Simulation summary

According to HSE06 (relaxed in HSE06), interstitial H in amorphous InGaZnO4 (168-atom sample no. 1, Fermi level at the conduction band minimum, against ½H2) (remark: a learned potential made the glass; the activation energy is too high, to judge by measurements; the highest saddle's energy is only estimated) has an E_f + Em (lowest formation energy, long-range migration barrier), q = +1 of 0.40 eV.